First-principles data

[r2SCAN] B19 TiPt [Pmma], (110) face, thickness t = 8.2 Å: surface energy = 2.0 J/m²